formula, symmetry, method, "abs. cross section per particle volume (small sphere in water, 400–700 nm) [μm²/μm³]", "abs. cross section per particle volume (small sphere in water, 700–1350 nm) [μm²/μm³]"
YTiAs2, "R-3m, no. 166", DFT (r2SCAN), 12, 8.5